Simulation summary

Formula; Theory; Remark; Result
SiH₃OCH₃* → CH₃O* + SiH₃* on Si-terminated TaSi₂(10-12); rev-vdW-DF2; this method missed its lab check; "forward barrier E_a,fwd, referenced to the adsorbed reactant 0.16 eV; E_TS − E(gas-phase reactant) -1.03 eV"
the gas-phase reaction GeH3Me → GeH2Me + H; a collision-limit estimate on ωB97M(2)//PBE0-D3(BJ); not checked against measurements; "upper-bound log10 k(p→∞) at 200 °C, with k in s⁻¹ -22.2; upper-bound log10 k(p→∞) at 300 °C, with k in s⁻¹ -15.3; upper-bound log10 k(p→∞) at 400 °C, with k in s⁻¹ -10.4"